r2SCAN+rVV10 run on Al2WO6 in P4_2/mnm finished: density = 6.44 g/cm³, energy above competing phases = 1 meV/atom, cohesive energy = 6.57 eV/atom
r2SCAN run on La2FeGaO6 in P21/c finished: density = 6.89 g/cm³, energy above competing phases = 15 meV/atom, cohesive energy = 6.10 eV/atom